DFT results

r2SCAN+rVV10 predicts that adsorbed TMA on clean rhenium (0001) (coverage 0.95 per nm², intact) has a shortest bond from adsorbate Al to surface Re of 2.59 Å, a shortest bond from adsorbate C to surface Re of 2.45 Å, a largest adsorption-induced change in Al-C bond length of 0.138 Å and a largest adsorption-induced change in C-H bond length of 0.026 Å.